DFT results

MS1 predicts that the TiAl$_{12}$ (001) surface (Im$\bar{3}$, #204) (thickness t = 3.8 Å) has a WF of 4.14 eV.
HSE06 predicts that a (100) thin film of Zr$_{2}$AlSi$_{2}$ (thickness: approx. 8 Å, indexing: ordered cell, substitution: Ga for outermost Al) has a WF of 4.15 eV.
HSE06 predicts that a sheet of Zr6S3Se8Cl (far pair) (remark: doubtful) has a WF of 5.07 eV.
r²SCAN+D3(BJ) gives the (100) surface of Ir3Zn (I4/mmm) (9.6 Å film) a WF of 5.35 eV.
r2SCAN predicts that the Ta$_{2}$V$_{2}$C$_{3}$ (001) surface (C2/m, #12) (thickness t = 10.0 Å) has a WF of 3.80 eV.
LDA gives a (001) thin film of Au$_{2}$Ga$_{5}$ (thickness: approx. 10 Å, indexing: ordered cell, substitution: Hg for outermost Au) a WF of 4.30 eV.
r²SCAN+SOC predicts that the TiZnBi (100) surface (I4/mmm, #139) (thickness t = 12.5 Å) has a WF of 3.93 eV.
HSE06 gives a (100) thin film of NbPd (thickness: approx. 9 Å, indexing: ordered cell, substitution: Ta for outermost Nb) a WF of 4.50 eV.
HSE06 predicts that the Ta$_{6}$W$_{5}$Ru (001) surface (Immm, #71) (thickness t = 13.6 Å) has a WF of 4.87 eV.
MGGAC gives the ScPtSn (11$\bar{2}$0) surface (P6$_{3}$mc, #186) (thickness t = 9.0 Å) a WF of 4.51 eV.
r2SCAN predicts that the MgTi$_{2}$C (11$\bar{2}$0) surface (R3m, #160) (thickness t = 7.7 Å) has a WF of 3.38 eV.
EV93 predicts that the Sc$_{5}$MnCu$_{4}$ (110) surface (P4/mmm, #123) (thickness t = 9.0 Å) has a WF of 3.16 eV.
LDA predicts that the (111) surface of Ti3Sb (Pm-3m) (4.7 Å film) has a WF of 4.34 eV.
HSE06 gives the HfCoSi$_{3}$ (100) surface (Cmmm, #65) (thickness t = 3.8 Å) a WF of 4.79 eV.
r2SCAN predicts that the Ta$_{2}$VFe$_{3}$ (10$\bar{1}$0) surface (P6$_{3}$/mmc, #194) (thickness t = 4.2 Å) (remark: doubtful) has a WF of 4.28 eV.
PBEsol predicts that the (010) surface of LiTaO3 (Cmcm) (15.1 Å film) has a WF of 5.39 eV.